Calculated properties

compound  space group  case  method  remark  result  measured
Ge1 Se3 Tl2  No. 2  Se-site As (As<sub>Se</sub>) (site 2 of 3), 1 out of 18  SCAN+rVV10  doubtful: it includes the strain energy of another functional's geometry  substitution energy 1.89 eV  -
Ge1 Mo2 Si7 V2  No. 8  -  r²SCAN  -  mean density of states in a window of roughly ±0.4 eV centred on E<sub>F</sub> 0.307 states/eV per atom; shear modulus (VRH average) 159.5 GPa; Young's modulus (Voigt–Reuss–Hill average) 376.4 GPa; ΔE<sub>mix</sub> vs. Cmme VMoGe<sub>4</sub> and Cmme VMoSi<sub>4</sub> 9.997 meV per atom; Poisson's ratio (Voigt–Reuss–Hill average) 0.180; v<sub>L</sub> (polycrystal) 8.323 km/s  -
Fe2 V3  No. 123  -  r²SCAN  doubtful  E<sub>f</sub> -0.07 eV atom⁻¹  -
Au2 In1 Sn1  No. 160  (11-20) face, 4.0 Å thick  PBEsol  -  work function φ 4.34 eV  -
Ni1 Si8 Ti5 Zr2  No. 6  neutral Si vacancy (V<sub>Si</sub>) (site 3 of 8), 32-atom supercell  HSE06  -  mean density of states in a window of roughly ±0.4 eV centred on E<sub>F</sub> 0.417 states/eV per atom  -
Au1 Pd1 Ti6  No. 200  Pd-site Pt (Pt<sub>Pd</sub>), 1 out of 4  r²SCAN  -  mean density of states in a window of roughly ±0.4 eV centred on E<sub>F</sub> 1.128 states/eV per atom  -
TiSi2  P3212  Pb substituting for Si, 1 in 18  r²SCAN  -  substitution energy 2.36 eV  -
SrScHfPt2  I-4m2  (100) surface, 6.8 Å film  r²SCAN+SOC  -  γ<sub>surf</sub> 1.40 J/m^2  -
Bi2 Ni3 Te2  -  thin film exposing the (001) face, thickness t ≈ 12 Å (ordered-cell indices), Sb substitution at the outermost Bi sites  HISS  -  work function φ 4.92 eV  -
Ag2Cu7Al3  Imm2  (010) surface, 11.1 Å film  r²SCAN+D3(BJ)-ATM  -  work function φ 4.51 eV  -
Ir2O2F3  C2/c  (001) surface, 13.6 Å film  r²SCAN  -  work function φ 6.01 eV  -
Bi1 Se5 Y6  No. 12  (010) face, 12.3 Å thick  BEEF-vdW  doubtful: it includes the strain energy of another functional's geometry  γ<sub>surf</sub> 0.85 J/m^2  -
Be2 Mg1 S3  No. 9  (010) face, 10.9 Å thick  LAK  -  electron affinity 2.29 eV  -
B2 Ca1 La1 Ni6 Pt2  No. 191  neutral B vacancy (V<sub>B</sub>), 36-atom cell, chemical potentials of the pure elements  r²SCAN  -  formation enthalpy 2.26 eV  -
Ga2 Se1 Ti6  No. 225  -  r²SCAN+SOC  -  E<sub>f</sub> -0.36 eV atom⁻¹  -
Mg3SSe2  Immm  -  PET-OMAD-S (machine-learned potential)  -  E<sub>f</sub> -1.33 eV atom⁻¹  -
Cd4 Hg1 S3 Se2  No. 44  -  PBEsol  -  lowest zone-centre optic mode frequency (negative when imaginary) 26.93 cm^-1  -
In3 Ir2 Rh1 Ti3  No. 189  -  r²SCAN+SOC  doubtful: it includes the strain energy of another functional's geometry  E<sub>f</sub> -0.60 eV atom⁻¹  -
α-cristobalite silicon(IV) oxide  No. 92  Si-site Cd (Cd<sub>Si</sub>), 1 out of 8  PBEsol  -  theoretical maximum gap around the Fermi energy 4.656 eV; theoretical HOMO-LUMO energy gap ΔE<sub>HL</sub> 0.135 eV  undoped SiO2 (phase not stated): band gap 9.0 eV (300 K)
Ba1 Ge1 In1 Pd2  No. 129  -  r²SCAN+D3(BJ)-ATM  -  atomic volume 22.4 Å^3/atom  -
Cu6 Ni1 Pt1  No. 12  (010) face, 5.5 Å thick  r²SCAN  doubtful  mean density of states in a window of roughly ±0.2 eV centred on E<sub>F</sub> 0.537 states/eV per atom  -
Ag3AsO4  R3c  P substituting for O (1-fold site), 1 in 16  r²SCAN  -  substitution energy 2.30 eV  -
Nb  P63/mmc  (10-10) surface, 4.7 Å film  r²SCAN+rVV10  -  work function φ 3.97 eV  Nb (bcc, Im-3m): work function 4.01 eV
BaSr2CrF8  P-1  neutral Ba-on-Sr antisite, 36-atom cell, from the pure elements  HSE06  -  formation enthalpy 0.15 eV  -
Ba1 P1 Pd1  No. 187  (11-20) face, 10.4 Å thick  r²SCAN+SOC  -  mean density of states in a window of roughly ±0.2 eV centred on E<sub>F</sub> 0.746 states/eV per atom  -
Ag1 Pd1 Sr2  No. 11  neutral Ag vacancy (V<sub>Ag</sub>), 32-atom supercell  HSE03  -  mean density of states in a window of roughly ±0.4 eV centred on E<sub>F</sub> 0.439 states/eV per atom  -
Co2 Ge2 V1  No. 139  -  PBEsol  -  net spin moment 0.14 Bohr magnetons per atom  -
NiTaO4  I41md  (110) surface, 7.0 Å film  r²SCAN+rVV10  -  ionization potential 7.71 eV  -
Hf3ZrO8  Pmm2  neutral O vacancy (site 3 of 6), 24-atom cell  HSE06@PBE  -  theoretical maximum gap around the Fermi energy 3.352 eV; theoretical HOMO-LUMO energy gap ΔE<sub>HL</sub> 2.172 eV  -
S7 Se3 Sn3 Zr2  No. 8  -  MACE-MPA-0+D3(BJ) (machine-learned potential)  without LO-TO splitting  ω<sub>max</sub>(Γ) 310 cm^-1  -
Ag1 La2 Si2  No. 12  -  HSE06  doubtful: it includes the strain energy of another functional's geometry  E<sub>f</sub> -0.68 eV atom⁻¹  -
AgCu2Zn3  P4/mmm  (110) surface, 8.0 Å film  PBEsol  -  γ<sub>surf</sub> 1.38 J/m^2  -